The band of the O-H stretch of weakly hydrogen-bonded OH bonded to Si (one mode per cell) at the reacting site after the step O-Hf(OMe)3* + H2S → O-Hf(OMe)2(SH)* + MeOH (earlier: Hf(OMe)4 monomer binds at O-H and loses OMe as MeOH) on α-cristobalite SiO2(101) slab bearing 4.9 single silanols (≡Si-OH) per square nanometer of surface (1.6 nm² supercell) was studied in r2SCAN+rVV10 (remark: such values missed their lab check in r2SCAN+rVV10; the product may have lower forms), where its ω_harm equals 3645 cm⁻¹ and its harmonic vibrational frequency upon H-to-D isotopic substitution equals 2656 cm⁻¹.